We ran PBE0 on RbMn₂TcN₄ (I-42m, no. 121) and found that its theoretical least direct gap is 2.34 eV and its density is 4.99 g/cm³.
We ran DFT (r2SCAN) on CuMnO₃ (Im-3, no. 204) (remark: the magnetic order is undecided) and found that its net moment is 0.4 μB/atom.
When BaMg2N2 (P-3m1) is calculated with r2SCANh, the volume is 16 Å³/atom.
We ran r2SCAN+U with independent particles and HSE06's gap on Sr₃MnNb₂O₉ (P321, no. 150) (gap: HSE06, wavelength: 589, thickness: 500) and found that its spread of the onset of absorption between polarisations is 0.13 eV, its absorption coefficient at 589 nm is 0.00 per μm, its limiting solar efficiency of a film 500 nm thick is 3.6 %, its electronic permittivity by independent particles is 4.43 and its Abbe number is 20.6.
When Ca4HfN4 (P-1) is calculated with DFT (PBE), the volume is 17 Å³/atom.
When Cs₃Sb₇ (R-3, no. 148) is calculated with r2SCAN+rVV10, the net moment is 0.0 μB/atom.
When Ce₂Co₂In (P4/mbm, no. 127) is calculated with DFT (r2SCAN), the net moment is 0.0 μB/atom.
When WMo₂BC (Cmcm, no. 63) is calculated with DFT (r2SCAN), the volume is 12 Å³/atom.